Computed values

- ORb4 (#13): r²SCAN r2SCAN resistivity of a square wire of width 8 nm at 300 K, including any spin-orbit correction 45.6 micro-ohm cm, Drude momentum relaxation time of electrons at 300 K in r2SCAN, with any spin-orbit coupling correction included 51.6 fs, phonon contribution to the resistivity at 77 K from Ziman's formula with the r2SCAN functional and any spin-orbit coupling (SOC) correction 3.88 micro-ohm cm, unscreened free-carrier plasma energy (r2SCAN meta-GGA, any SOC correction included) 2.24 eV, temperature coefficient of the phonon-limited resistivity at 300 K (r2SCAN, with any spin-orbit correction) 0.350 % per K, electrical resistivity anisotropy ratio (max/min) 1.94